With DFT-LDA, we obtain for trigonal MgCu₃O₄ [P3m1] a formation energy from the elements of -1.23 eV per atom. Calculations on rhombohedral CoPt₂Ni [R-3m] with EAM (force field) yield a modulus of rigidity (Hill average) of 62.58 GPa, a VRH-averaged elastic modulus E of 171.6 GPa, an elastic constant C11 of 326.6 GPa, an elastic constant C12 of 185.0 GPa, an elastic constant C13 of 162.5 GPa and an elastic constant C33 of 325.8 GPa.